β-GaSe in No. 194, Au substituting for Ga, 1 in every 16 substituted / PET-OMat-S+D3(BJ) (machine-learned potential) / ΔE_sub 2.2 eV
cubic V6CrGa in No. 200, Si substituting for Ga, 1 in every 4 substituted / PBEsol / ΔE_sub -1.1 eV
α-WO3 in No. 130, Fe substituting for W, 1 in every 8 substituted / HSE06 (remark: doubtful: the cell isn't fully relaxed) / ΔE_sub 8.9 eV
hexagonal Pt3In2 in No. 194, Bi substituting for Pt, 1 in every 24 substituted / HSE06 (remark: doubtful: it includes the strain energy of another functional's geometry) / ΔE_sub 2.2 eV
orthorhombic BaSnO3 in No. 74, Al substituting for Sn, 1 in every 6 substituted / PBEsol / ΔE_sub -1.2 eV
orthorhombic Pt3Si in No. 62, Co substituting for Pt (site 2 of 2), 1 in every 24 substituted / r2SCAN / ΔE_sub 0.6 eV
tetragonal MgTi2Sn in No. 123, In substituting for Mg, 1 in every 8 substituted / PBEsol / ΔE_sub -0.3 eV
monoclinic CaPdAu in No. 12, Cu substituting for Au, 1 in every 12 substituted / r2SCAN / ΔE_sub 0.7 eV
Ge8S3Se5 in Pm, As substituting for S (site 2 of 3), 1 in 6 / SOGGA (remark: doubtful: it includes the strain energy of another functional's geometry) / ΔE_sub 1.2 eV
tetragonal Zr3GeO8 in No. 121, Li substituting for Zr (8-fold site), 1 in every 6 substituted / HSE06 (remark: doubtful: it includes the strain energy of another functional's geometry) / ΔE_sub 13.1 eV
trigonal Sc2C in No. 164, B substituting for C, 1 in every 9 substituted / PBEsol / ΔE_sub 1.4 eV
zinc-blende GaAs in F-43m, In substituting for Ga, 1 in 27 / r2SCAN+D3(BJ) / ΔE_sub 0.3 eV